Computed values

* AgCuCdGeSe₄ (#82): GW (G₀W₀@HSE06) calculated least direct gap 1.13 eV, calculated band gap with spin-orbit coupling 1.08 eV, calculated least direct gap with spin-orbit coupling 1.08 eV